Ga4AsSb3 [Amm2], +0.5% uniaxial deformation along [010] by SevenNet-0+D3(BJ) (machine-learned potential) → energy relative to the unstrained cell 0.087 meV/atom, uniaxial stress, positive in tension 0.218 GPa
HfRhGe [P-62m], (0001) in-plane biaxial strain of -1% by r²SCAN (remark: doubtful) → energy relative to the unstrained cell 2.309 meV/atom
Sn2GeSi5 [Pm], +4.5% equibiaxial strain in (100), other strain components zero by GFN1-xTB (tight binding) → energy relative to the unstrained cell 44.74 meV/atom, mean in-plane stress, positive in tension 5.775 GPa
Ni2In3 [P-3m1], +1% biaxial strain in the (0001) plane by GGA-PBE (remark: doubtful) → energy relative to the unstrained cell 2.171 meV/atom